compound, symmetry, system, functional, result, measured
Sr14Sn3As12, "R3, No. 146", -, r2SCAN, E_f -1.22 eV/atom, -
Ti2GeSi3, "C2221, No. 20", C_i defect, LDA, binding energy of an extra carbon atom to the host lattice -2.20 eV; ΔV on adding one C atom 2.5 Å3; change in total cell magnetisation on addition of one carbon atom 0.00 Bohr magnetons, -
ScPtSn, P-62c, -, r2SCAN, bulk elastic modulus 130 GPa, -
MgZn3Sb3, R-3, -, r2SCAN+rVV10, shear modulus 17 GPa; E-modulus 45 GPa, -
Cd4TeSe2S(110), "I-42m, No. 121", -, "HSE06, as a correction to r2SCAN+rVV10", ionisation energy (IE) of the most stable crystal face calculated with HSE06 6.13 eV; electron affinity χ calculated with HSE06 4.50 eV, -
La7LuAg8O16, "P-1, No. 2", -, r2SCANh, calculated Eg 3.93 eV, -
fcc Th, -, -, r2SCAN, D_calc 12.04 g/cm^3; energy above the convex hull of competing phases -3 meV/atom; cohesive energy (E_coh) 5.94 eV/atom; N(EF) 1.16 per eV per atom, "density = 11.72 g/cm³ (given as specific gravity), cohesive energy = 602 kJ/mol (sublimation enthalpy to atoms)"
TiVC2, "R-3m, No. 166", -, r2SCAN, V/N 9.5 Å^3/atom, -